Simulation summary

formula & symmetry & functional & magnetization M [Bohr magnetons per atom] \\
\hline
AcTe3S & P4/nmm, tetragonal & vdW-DF-cx & 0.00 \\
LiPS2 & Cc, monoclinic & r²SCAN & 0.00 \\
KReO4 & F-43m, cubic & r²SCAN & 0.00 \\
TaWSi4 & P4/mmm, tetragonal & rev-vdW-DF2 & 0.00 \\
NH4F & P63mc & r2SCAN+rVV10 & 0.00 \\
inverse perovskite LiBaH3 & - & r²SCAN & 0.00 \\
ThS2 & P-62m & r²SCAN & 0.00 \\
KNiHg8 & Fm-3m & r²SCAN & 0.00 \\